First-principles data

r2SCAN+rVV10 run on Mg1 O3 V1 [#63], gallium substitutional on vanadium (Ga_V), 1 of 6 replaced finished: total magnetic moment per cell = 4 μB, largest atomic spin magnetic moment = 0.740 μB
HSE06 run on In1 V2 [#139] finished: electronic DOS in a window of about ±0.4 eV centered on the Fermi energy = 0.490 states/eV per atom, G_Hill = 93.67 GPa, Young's modulus (Voigt–Reuss–Hill average) = 232.0 GPa, c11 = 254.7 GPa, c12 = 131.2 GPa, c13 = 91.27 GPa
r2SCAN+D3(BJ) run on Ga2SeS [Pmn21], As substituting for Se (site 1 of 2), 1 in 8 (remark: doubtful) finished: total magnetic moment per cell = 0.222 μB, largest atomic spin magnetic moment = 0.045 μB
LDA run on Nb2 Rh1 S6 [#12], sheet, 2-layer slab (remark: doubtful) finished: work function = 6.2 eV
HSE06 run on Y3SnC [Pm-3m], Cd substituting for Sn, 1 in 8 finished: electronic DOS in a window of about ±0.4 eV centered on the Fermi energy = 0.337 states/eV per atom
HISS+SOC run on C1 Y3, (11-20) film, about 7 Å thick, with lutetium in place of the outermost yttrium finished: electronic DOS in a window of about ±0.2 eV centered on the Fermi energy = 0.495 states/eV per atom
vdW-DF3-opt1 run on Ge3 Ni1 Pt2 Ti3(100) [#44], 8.2 Å thick layer finished: work function = 4.4 eV
PET-OMat-S (machine-learned potential) run on In5Al2As7 [I-4m2], Pb substituting for In (site 1 of 3), 1 in 10 finished: substitutional energy = 1.0 eV
PBEsol run on ScZnIn2 [Cmcm], (001) surface, 9.9 Å film finished: work function = 4.0 eV
SG4 run on Ge3 Si1 Sr4 [#25], zinc substitutional on germanium (Zn_Ge) (site 3 of 3), 1 of 12 replaced finished: electronic DOS in a window of about ±0.4 eV centered on the Fermi energy = 0.428 states/eV per atom
HSE12s run on Mo2 Se7 Ta2 Te1 [#6], neutral molybdenum vacancy (V_Mo) (next to 5 Se and 1 Te), cell size N_atoms = 24 finished: electronic DOS in a window of about ±0.4 eV centered on the Fermi energy = 0.321 states/eV per atom
r2SCAN run on Ba8 Ga2 Zn1 [#12] finished: average volume per atom = 43 Å^3/atom
PBEsol run on N3 Ta2 W1 [#143], neutral nitrogen vacancy (V_N), 36-atom supercell, referenced to the pure elements (remark: doubtful) finished: formation energy E_f = 1.6 eV
r2SCAN run on Co1 Fe4(001) [#69], 9.9 Å thick layer finished: largest atomic spin magnetic moment = 2.943 μB
LDA run on Zr4AlN3 [P63/mmc], neutral N vacancy (site 1 of 2), 48-atom cell, from the pure elements (remark: doubtful: it includes the strain energy of another functional's geometry) finished: formation energy E_f = 4.2 eV
PBEsol run on MgCdTe2 [Pmc21], (110) surface, 7.9 Å film finished: ionization potential = 5.6 eV